First-principles data

SnSi3C2Ge2 (Cmm2) | AM05 | density of states within about 0.2 eV of the Fermi level: 0.201 states/eV per atom
Mg2CdZn3O6 (P3m1), +1% biaxial strain in the (11-20) plane | MACE-MPA-0 (machine-learned potential) | volume: 11 Å³/atom
Mg5Cd2O7 (C2/m) | r²SCAN | calculated band gap: 2.3 eV
VTa2NbO8 (Cmm2), +2% biaxial strain in the (001) plane | PBEsol (remark: doubtful) | energy relative to the unstrained cell: 9.739 meV/atom
Os2AuZn4Ga (R-3m) | RPBE | formation energy: 0.2 eV/atom
GaS, sheet, +1.6% uniaxial strain along a shortest lattice vector, other dimensions held | HSE06@PBE | ionization potential: 6.7 eV
GaAlAs2 (P3m1), +1.5% (0001) biaxial strain | PET-OMat-S (machine-learned potential) | energy relative to the unstrained cell: 4.771 meV/atom | mean in-plane stress, positive in tension: 2.121 GPa
TiVO4 (Cmmm), +1.2% (100) biaxial strain | PBEsol | magnetic moment: 0.2 μB/atom
Co3NiSi8 (Cmmm), under 4 GPa | RPBE | density of states within about 0.4 eV of the Fermi level: 0.274 states/eV per atom
MgSnO3 (R3m), -1% (0001) biaxial strain | optB88-vdW | volume: 14 Å³/atom
β-MoGe2, +2.4% shear deformation between [100] and [001] | r²SCAN | density of states within about 0.2 eV of the Fermi level: 0.162 states/eV per atom | mean Fermi velocity: 4.196 10⁵ m/s | energy relative to the unstrained cell: 4.341 meV/atom | shear stress: 3.851 GPa
RuVO4 (Cmmm), -1% (001) biaxial strain | TPSS | density of states within about 0.2 eV of the Fermi level: 0.575 states/eV per atom